Formula; Symmetry; System; Method; Remark; Result
Cl1 F1 O6 Sc2 Te2; Pm; -; HSE06+BSE; -; "binding energy of the lowest direct exciton 0.973 eV; energy of the lowest bright exciton 3.759 eV; refractive index at 589 nm with excitons 2.085"
Ge1 Pd1 Ti1; P63/mmc; -; LDA; doubtful: it includes the strain energy of another functional's geometry; formation energy -0.68 eV per atom
Nb1 Sn1 Zn6; P4/mmm; -; MACE-MPA-0 (machine-learned potential); -; volume 16.6 Å³ per atom
Ag1 Al1 Mg2 Se4; I-42m; under biaxial strain of +2.4% in the (001) plane, other dimensions fixed; LDA; -; computed band gap 1.54 eV
MnSnAl; P42/mmc; -; PBEsol; -; formation energy -0.04 eV per atom
W3Ge; Pm-3n; -; PBEsol; -; volume 15.1 Å³ per atom
Al1 Hf1 Pt1 Rh1; I-4m2; -; PET-OMat-S (machine-learned potential); -; "elastic constant C44 70.02 GPa; Poisson's ratio (Hill average) 0.403"
Ga2 In2 S1 Te5; Cm; -; r2SCAN+D3(BJ); -; "hole mass (harmonic mean over directions) 0.506 m_e; highest zone-centre vibration of the computed cell 255.2 cm⁻¹; energy of mixing from InGaS3 and InGaTe3 in the Cmc21 structure 43.31 meV/atom"
Sr2Mg3O5; Immm; +1.6% uniaxial strain along [001]; rigid-ion Morse (force field); -; "energy relative to the unstrained cell 1.594 meV/atom; uniaxial stress, positive in tension 2.408 GPa"
N6 Zn1; P21/c; under uniaxial strain of +0.75% in the [010] direction; r2SCAN+D3(BJ); without LO-TO splitting; highest zone-center phonon frequency 2281 cm⁻¹
Ge1 O4 Zr1; Cmmm; biaxially strained by +1.5% in the (001) plane; r2SCANh; -; computed smallest direct gap 2.846 eV
Mg4STe3; Cm; -2% biaxial strain in the (001) plane; r2SCAN; -; "energy relative to the unstrained cell 4.148 meV/atom; mean in-plane stress, positive in tension -1.095 GPa"